Simulation summary

1. antifluorite Rb2Se (Fm-3m), +2.4% (110) biaxial strain, out-of-plane dimension fixed: r2SCAN+D3(BJ)-ATM ε(0) 6
2. Sn2CdMgO6 (R3), biaxial ε∥ = -1%, (0001) plane: HSE06@PBE computed minimum vertical band gap 3.518 eV
3. WTi2VO8 (C222): SCAN density of electronic states g(E) within roughly 0.4 eV on either side of the Fermi level 0.337 states/eV per atom, spin polarization ratio near the Fermi energy 53.69 %, highest spin moment of any atom 1.971 Bohr magnetons
4. Al2O3 (R-3): LDA (remark: doubtful: it includes the strain energy of another functional's geometry) relative total energy (R-3c phase taken as zero) 79.88 meV atom⁻¹
5. Zn2Mg2SeTe3 (R3m): r2SCAN (remark: doubtful: it includes the strain energy of another functional's geometry) heat of formation -0.9 eV atom⁻¹
6. LaYAl2O6 (R32), +1.5% biaxial strain in the (10-10) plane, other dimensions held: MACE-MPA-0 (machine-learned potential) (remark: doubtful: the cells may differ in a second way, such as a distortion that only some of them made, so their differences needn't come from the stated change) strain-induced change in total energy 5.346 meV atom⁻¹, average in-plane normal stress (+ tensile, − compressive) 5.789 GPa
7. AlB2N2P (P3m1): GW (G0W0@PBE) computed minimum vertical band gap 2.236 eV
8. ZrPbO3 (Amm2), -1.5% [010] uniaxial strain: PET-OMat-S (machine-learned potential) strain-induced change in total energy 1.726 meV atom⁻¹, uniaxial normal stress (compression negative) -2.434 GPa